First-principles data

clean Ru(0001), bis(2,4-dimethylpentadienyl)ruthenium adsorbed, 1.01 nm² cell / r2SCAN+rVV10 (remark: crowded by its periodic images; the adsorbed molecule has a nearly broken bond) / shortest distance from the molecule's Ru to the surface's Ru 2.62 Å / shortest distance from the molecule's C to the surface's Ru 2.16 Å / elongation of the molecule's most stretched Ru-C bond on adsorption 91 % / net Bader charge of the adsorbed molecule -0.93 e